Crystal & System & Functional & Remark & Bond distance R(N–C) [Å] & Bond distance R(N–Sn) [Å] & Height relative to the topmost heavy atom of the surface before adsorption [Å] \\
\hline
α-cristobalite SiO2 (101) with silanol number α_OH = 4.9 nm⁻² (single silanols) & N atom (in C6H20HfN3O3Sn; bonded to 2 C and Sn; one of 2 alike) of the adsorbed product of the step Hf-O-H* + Sn(NMe2)4 → Hf-O-Sn(NMe2)3* + HNMe2 (earlier: HfCl4 binds at O-H and loses Cl as HCl, then H2O replaces the grafted group's Cl with OH, releasing HCl (three times)), adsorbate coverage of 0.61 per nm² & r2SCAN+rVV10 & the product may have lower forms & 1.45 & 2.00 & 4.3 \\